{"compound": "FeCr3W2", "space_group": "R-3m", "method": "r²SCAN", "unscreened plasma energy of free electrons [eV]": 3.59, "least unscreened plasma energy over polarisations [eV]": 2.92, "sunlight absorbed by an opaque piece [%]": 38, "daylight through a 10 nm film [%]": 12, "width of hyperbolic range [eV]": 0.00, "mean interband ε2 from 800 to 2500 nm": 51}